DFT results

| compound | space group | functional | remark | excess enthalpy over a mechanical mixture of C2/c PbGaF5 and C2/c GeGaF5 [meV/atom] |
|---|---|---|---|---|
| PbGeGa2F10 | C2 | DFT-LDA | doubtful: it includes the strain energy of another functional's geometry | 9.863 |